Calculated properties

NiMnV₂O₇ (#5) / r2SCAN+U / bulk modulus K: 117 GPa
C₁₄H₁₅NOS (#7) / r2SCAN+rVV10 / bulk modulus K: 13 GPa